{"compound": "Ba2ScBiN6", "space_group": "P4/mmm, #123", "system": "2/2 superlattice", "method": "r2SCAN+SOC", "density of states within about 0.4 eV of the Fermi level [states/eV per atom]": 1.008}
{"compound": "CaYSeS", "space_group": "P4/mmm", "system": "3 + 3 superlattice", "method": "r2SCAN+SOC", "density of states within about 0.4 eV of the Fermi level [states/eV per atom]": 0.303}
{"compound": "Ga2Al2N3P", "space_group": "R3m", "method": "GGA-PBEsol", "density of states within about 0.4 eV of the Fermi level [states/eV per atom]": 0.111}
{"compound": "Cr3Ge", "space_group": "Pm-3n, #223", "method": "r²SCAN", "density of states within about 0.4 eV of the Fermi level [states/eV per atom]": 0.721}